Computed values

Compound; Symmetry; Case; Functional; Remark; Result
B-Ta2O5; C2/c; interstitial Si; r2SCAN; -; "Si–O nearest-neighbour bond length for charge +4 1.74 Å; Si–O nearest-neighbour bond length for charge +3 1.74 Å"
an O vacancy near the interface of orthorhombic Hf0.5Zr0.5O2(100) on amorphous SiO2; -; 0.3 Å into the orthorhombic Hf0.5Zr0.5O2 from interface 1, total charge +2, reaction: H in the O vacancy + H on a nearby anion → the vacancy + H2; r2SCAN; "one path at one site in one model; an end point may not be fully relaxed; the path dips below its end; not checked against measurements"; energy of reaction (final minus initial state) -0.41 eV
Cd solute at the Σ9(221)[1-10] STGB in fcc Al; -; 0.96 nm² per solute atom; r2SCAN; only its sign was checked against measurements; "Rice-Wang change in work of separation per solute atom, solute left in its as-cleaved position (negative if embrittling) -0.38 eV; segregation-induced change in ideal work of fracture per unit area, solute staying at its as-cleaved site -0.06 J/m2"
adsorbate-free Ir(111); -; "surface Ir atom (bonded to 9 Ir, and to C of the adsorbate; 0.1 Å above the adsorbate-free surface's top heavy atom) beside intact adsorbed HCHO, surface coverage 0.98 nm⁻²"; r2SCAN ΔSCF on r2SCAN+rVV10 geometries; at best metastable, as a reacted form is lower; "Ir 4f7/2 core-level binding energy relative to EF (calibrated against one experimental peak) 60.47 eV; Ir 4f7/2 binding energy shift relative to the substrate peak -0.34 eV; initial-state contribution to the substrate-referenced iridium 4f7/2 binding-energy shift -0.49 eV; final-state relaxation term in BE(Ir 4f7/2) − BE(substrate Ir 4f7/2) 0.15 eV"
m-HfO2; -; fluorine–aluminum defect pair (FO–AlHf), charge +1, spin 1/2, on the O site with 3 Hf at a mean 2.08 Å, about C1 symmetry, nucleus: Hf with 7 O at 2.04 to 2.21 Å, 2.21 Å from the atom with the most spin; HSE06; "a lower, rearranged state exists; the isotropic part lacks core polarization"; "isotropic component of the ¹⁷⁷Hf hyperfine tensor -14.4 MHz; axial part (A∥ − A_iso)/2 of the ¹⁷⁷Hf hyperfine tensor 0.51 MHz"
non-crystalline In–Ga–Zn oxide with [In]:[Ga]:[Zn] = 3:1:1; -; "O atom (bonded to 3 In; 3.43 Å from the defect) at interstitial H (charge -1; as a hydroxyl; nearest metals In at 2.5 Å, In at 2.6 Å, In at 2.7 Å, Zn at 2.8 Å and In at 2.8 Å)"; LAK on r2SCAN geometries; "such values missed their lab check; a learned potential made the glass; metals trap two of the electrons, and in HSE06 such forms are almost never as stable as charge +1; includes a lasting rearrangement of the glass"; electric quadrupole coupling constant C_Q of the O-17 nucleus 4.55 MHz
Σ11 (110)/(-7 -7 12)[1-10] asymmetric tilt grain boundary in bcc Mo; -; -; r2SCAN; not checked against measurements; interfacial work of separation 4.12 J/m2
amorphous organosilicate dielectric (SiCOH) with a CH2 bridge fraction of 0.25 (model composition Si32C16O48H32); -; one NO molecule; r2SCAN+rVV10; "not checked against measurements; the glass is a bond-switching model; the search can miss sites where the gas takes an electron or reacts; in some cells a lower site may be missing"; "insertion energy at the most favorable site (from the gas phase, negative when bound, median across 5 cells) -0.32 eV; ZPE-corrected solution energy at the most stable site (relative to the free gas, negative if bound, median of 5 cells) -0.29 eV"
gas-phase dissociative ionization e⁻ + SiMe2(NCO) → SiMe2 + NCO⁺ + 2 e⁻; -; -; PBE0-D3(BJ)//ωB97X-D3(BJ); not checked against measurements; thermochemical onset at 0 K 15.98 eV
the reactant complex of the gas-phase oxidative addition Ir(Me-amd)(CO) + HCl → IrH(Me-amd)Cl(CO); -; "singlet; Me-amd: N,N'-dimethylacetamidinate"; ωB97X-D3(BJ); -; "Cl-H internuclear distance for the bond broken in going from reactants to products 1.29 Å; bond order (Mayer) of the Cl–H bond broken on going from reactants to products 0.93; Ir-Cl bond distance (bond that forms during the reaction) 2.37 Å; MBO(Ir–Cl) for the bond formed during the reaction 0.49; Ir-H bond distance (bond that forms during the reaction) 2.96 Å; MBO(Ir–H) for the bond formed during the reaction 0.02"
InGaZnO4; P2/m, No. 10; zinc–zinc defect pair (ZnGa–ZnGa), Ga and Zn ordered in rows, charge +1, spin 3/2, about Cs symmetry, nucleus: Ga with 5 O at 1.84 to 2.15 Å, 3.97 Å from the atom with the most spin, mean of 2 alike; r2SCAN on HSE06 geometries; -; net unpaired spin inside the atomic Voronoi polyhedron -0.007 electrons
free-standing (110) slab of monoclinic (P21/c) ZrO2 with 8 cation layers; -; under +1.5% biaxial strain, clean surfaces; one-shot HSE06 on r2SCAN+rVV10 orbitals and geometries; "not checked against measurements; the k-mesh can miss a band edge"; "ionisation energy I (mean of top and bottom faces) 6.86 eV; depth of the conduction band minimum below the vacuum level, averaged over both faces 1.52 eV; calculated band gap Eg (counting any surface states) 5.34 eV"
clean cobalt (0001) surface; -; "reaction C6H17N2Si* + H2 → SiMe2(NMe2)2 + H* at a full inhibitor layer of bis(dimethylamino)dimethylsilane (bound by SiMe2(NMe2)2 → SiC6H17N2* + ½ H2; 0.7 per nm²), 1.47 nm² surface unit cell"; rev-vdW-DF2//r2SCAN+rVV10; r2SCAN+rVV10 missed its lab check on layers' densities and losses; "ΔE_rxn (separated reactants → adsorbed products) -0.84 eV; reaction energy between isolated reactants and isolated products 0.36 eV; reaction energy for desorption of the gaseous product 1.20 eV"
near-interface oxygen vacancy in a-HfO2/a-InGaZnO4; -; 1.0 Å into the amorphous InGaZnO4 from interface 1, total charge 0, reaction: the O vacancy + H2 → 2 H on its cations; RPBE; "one path at one site in one model; an end point may not be fully relaxed; not checked against measurements"; "activation barrier in the forward direction 1.06 eV; energy of the transition state relative to the final state 0.37 eV; energy of reaction (final minus initial state) 0.69 eV"
dissociative electron attachment to gas-phase Ru(OH)4 producing Ru(OH)3⁻ and OH; -; -; ωB97M-V//ωB97X-D3(BJ); "not checked against measurements; a ground state's spin is unsure"; thermochemical onset at 0 K 1.43 eV
Si3N4; P63/m, No. 176; β-Si3N4 type, under purely uniaxial compressive stress along [2-1-10]; r2SCAN; -; "transverse strain ε_[0001] under an applied compressive strain of 12% 2.2 %; transverse strain ε_[0001] under an applied compressive strain of 14% 2.8 %; transverse strain ε_[0001] under an applied compressive strain of 14.2% 2.8 %"
aqueous cleavage of the Si-O bond of Si(CH3)2(CH2OC(O)(C(CH3)(=CH2)))-OCH2CH3 by OH⁻; -; microsolvated by 3 extra waters, 1 mol/L etchant, associative route; ωB97M-V/SMD//B3LYP-D4; this method missed its lab check; "relative Gibbs energy of the pre-reactive complex (25 °C, separated reactants as zero) 29.3 kJ mol⁻¹; free energy of TS1 (Si–O formation with H transfer) relative to the isolated reactants at 25 °C 53.8 kJ mol⁻¹; ΔG(separated reactants → intermediate adduct) at 25 °C 42.8 kJ mol⁻¹; G_rel(TS2) at 25 °C (Si–O bond rupture, isolated reactants = 0) 55.5 kJ mol⁻¹; G(product complex) − G(separated reactants) at 25 °C -2.7 kJ mol⁻¹"
clean copper (111) surface; -; "reaction SiMe2(tBu)(NMe2) → C8H20NSi* + H* (by C-H scission; SiMe2(tBu)(NMe2) = (tert-butyl)(dimethylamino)dimethylsilane), 0.88 nm² surface unit cell"; optB88-vdW//r2SCAN+rVV10; r2SCAN+rVV10 missed its lab check on barriers; "energy barrier with respect to the adsorbed state 0.99 eV; apparent barrier (transition state vs. separated reactants) 0.12 eV"
hydroxylated rutile SnO2(110), with 4.7 terminal OH and 4.7 bridging OH per nm², after replacing 2.3 OH per nm² by Cl; -; surface unit cell of 1.29 nm²; HSE06//r2SCAN+rVV10; sensitive to the slab's thickness; "highest occupied state of the slab's upper half relative to the vacuum level -8.27 eV; lowest empty level of the top half of the slab, measured from vacuum -5.51 eV"
amorphous In-Zn oxide (In:Zn = 1:1); -; Zn atom (bonded to 5 O at 1.94 to 2.48 Å), defect-free, quenched sample 4; r2SCAN with semicore states; "such values missed their lab check; a learned potential made the glass"; ⁶⁷Zn NQCC (C_Q) 17.4 MHz
2H-WSe2; P63/mmc; Re on W's site; DD-RSH-CAM; a charge may not be stable; minimum stable charge state -1 e
gas-phase reaction [In(NMe2)3]2 → 2 In(NMe2)3; -; -; a collision-limit estimate on ωB97M(2)//PBE0-D3(BJ); not checked against measurements; "upper bound on log10(k∞/s⁻¹) at 200 °C -1.9; upper bound on log10(k∞/s⁻¹) at 300 °C 1.9; upper bound on log10(k∞/s⁻¹) at 400 °C 4.6"
Si–O bond cleavage in Si(OSiH3)2F-OSiH3 (a cluster model of SiO2) by NH2O⁻ in aqueous solution; -; microsolvated by 3 extra waters, 1 mol/L etchant, associative route; r2SCAN-D4/SMD//B3LYP-D4; this method missed its lab check; G(product complex) − G(separated reactants) at 25 °C -26.3 kJ mol⁻¹
ZrAl; Cmcm; 0.2 at.% excess Zr; r2SCAN + transition-state theory with r2SCAN vibrations; "this method missed its lab check on diffusion in compounds; a lower path may exist"; "Arrhenius activation energy of the a-axis net-transport diffusion coefficient (not the tracer one) of Al at 300 °C 2.98 eV; log10 D_Al (cm²/s) at 100 °C, ∥ a, net transport, not tracer -43.8; log10 D_Al (cm²/s) at 300 °C, ∥ a, net transport, not tracer -29.7; log10 D_Al (cm²/s) at 400 °C, ∥ a, net transport, not tracer -25.8; pre-exponential factor of the net-transport (not tracer) diffusion coefficient of Al along a 0.0003 cm²/s; activation volume ΔV* of the net-transport diffusion coefficient of Al along a (not the tracer coefficient) 0.61 atomic volumes"
gaseous ReO3(NH2)⁺; -; doublet, cation of: amidotrioxorhenium; ωB97X-D3(BJ); -; "Re Hirshfeld charge 1.03 e; Hirshfeld q_min(O) -0.19 e; maximum Hirshfeld atomic charge q_max(O) -0.17 e; sum of Hirshfeld atomic charges in the amido ligand 0.52 e; Hirshfeld ρs(Re) -0.05; lowest integrated spin density on a single O atom (Hirshfeld partitioning) 0.02"
amorphous InGaO_x (In/Ga = 1/1); -; "O atom (bonded to 1 In and 2 Ga; 3.63 Å from the defect) at interstitial H (charge -1; as H on metal; nearest metals In at 1.8 Å, Ga at 2.7 Å, In at 2.8 Å, Ga at 2.9 Å and Ga at 3.1 Å)"; r2SCAN; "such values missed their lab check; a learned potential made the glass; usually not the lowest form at this charge"; "electric quadrupole coupling constant C_Q of the O-17 nucleus 5.20 MHz; electric field gradient asymmetry parameter 0.48"
heavily boron-doped SiGe (F-43m, 1.5×10²¹ dopant atoms/cm³ on 6.25% of the germanium sites); -; ordered alloy, periodic dopants in charge state q = 0, undoped lattice parameters from r2SCAN, w/o SOC; r2SCAN; not checked against measurements; "shift of the valence band maximum on doping, referenced to the host atomic cores 0.109 eV; fraction of spectral weight preserved at the valence band edge 98 %; VBM weight on B 3.3 %; CBM shift upon doping, with host-core alignment 0.076 eV; conduction-band-edge spectral weight after doping 97 %; B character of the CBM 0.7 %"
polar orthorhombic (Pca21) ZrO2 with In on 3.12% of the cation sites and Nb on 3.12% of the cation sites; -; stress-free, one quasi-random Zr30InNbO64 cell, lowest unconstrained path found for polarization reversal in 32 formula units; HSE06 on r2SCAN+rVV10 geometries; -; calculated band gap Eg (at the transition state) 4.91 eV
reaction Ru(acac)2(CO)* → Ru(acac)2* + CO* on Al-terminated RuAl(100); -; acac: acetylacetonate; rev-vdW-DF2; this method puts whole depositions too far uphill; reaction energy with each species adsorbed separately 0.85 eV
In dangling bond (back-bonded to two P and one O) near the Al2O3/In-terminated InP(001) interface; -; 0.5 Å into the InP from interface 1, the upper cation-terminated (001) face of InP against Al2O3, total charge +1, reaction: In-H + H in a bond of the channel → bare In + H2; r2SCAN; "one path at one site in one model; the bonds that change differ from those named; an end point may not be fully relaxed; not checked against measurements"; energy of the transition state relative to the final state 1.10 eV
an N vacancy near the interface of Si3N4 on Si(001); -; 2.4 Å into the amorphous Si3N4 from interface 1, at a site bonded to 3 Si; HSE06; "one site in one model; one charge is only metastable; includes a wider rearrangement of the stack; not converged with the cell's size; this method missed its lab check"; "(+1/0) charge transition level above the Si VBM 1.60 eV; separation of the Si conduction-band bottom from the +1/0 charge-state transition level, E_CBM − ε -0.48 eV; (+1/0) charge transition level above the VBM of amorphous Si3N4 3.06 eV; thermodynamic transition level (+1/0), energy below the conduction band minimum of amorphous Si3N4 1.38 eV"
Si(100)-(2×1):OH,H (1 OH + 1 H per dimer, all OH on one side of the row); -; reaction O-H* + SiH3(NiPr2) → O-SiH3* + HNiPr2 (first ligand exchange), 1.18 nm² surface cell; transition-state theory on HSE06-D3(BJ)//r2SCAN+rVV10 with a ωB97M-V cluster correction; r2SCAN+rVV10 missed its lab check on barriers; "base-10 logarithm of the forward reaction rate constant (s⁻¹) from the adsorbed complex at 100 °C 6.7; base-10 logarithm of the forward reaction rate constant (s⁻¹) from the adsorbed complex at 200 °C 7.8; base-10 logarithm of the forward reaction rate constant (s⁻¹) from the adsorbed complex at 300 °C 8.6; base-10 logarithm of the forward reaction rate constant (s⁻¹) from the adsorbed complex at 400 °C 9.1"